DFT results

1. low-density a-InGaZnO₄ model with ρ = 4.75 g·cm⁻³, O atom (bonded to 3 Ga at 1.85 to 1.97 Å), sample 8, generated by quenching, no defect introduced: r²SCAN with semicore states (remark: such values missed their lab check; a learned potential made the glass) ¹⁷O QCC (C_Q) 3.76 MHz